Calculated properties

r2SCAN run on Si0.5Ge0.5(100)-(2×1), with one H on each dimer atom, then modified (added O: 3.3 per nm²), recoil ejection of SiHO from the surface, kick along the outward normal to the group SiHO as a whole with ligands that it shared with its neighbours, which has 1 Si-Ge, 1 Si-O and 1 O-Si bonds to the surface and whose Si lies 1.36 Å below the highest atom, 1.22 nm² cell at 0 K (remark: on a coarse k-mesh that may miss the band edges) finished: calculated slab band gap before the recoil = 1.84 eV